Computed values

At the HSE06 hybrid DFT level, Ir on Hf's site in monoclinic HfO2 (P21/c) (net spin 1 μB at charge 0 and 0 μB at charge -1) (remark: the host also self-traps holes; such energies were too low in their lab check) shows a vertical luminescence energy for valence-band hole capture, initial defect charge -1 of 1.76 eV and an E_abs for hole photoemission to the valence band from q = 0 (vertical) of 3.48 eV.